{"formula": "tetragonal YPt2Al2 intermetallic", "sg": "I4/mmm", "xc": "r2SCAN meta-GGA", "number of electrons in occupied 4d states per Y atom": 1.9, "mean energy of the filled yttrium 4d states measured from the Fermi level [eV]": -2.84, "number of electrons in occupied 5d states per Pt atom": 9.0, "mean energy of the filled platinum 5d states measured from the Fermi level [eV]": -4.08, "number of electrons in occupied 3p states per Al atom": 2.2, "mean energy of the filled aluminum 3p states measured from the Fermi level [eV]": -4.08}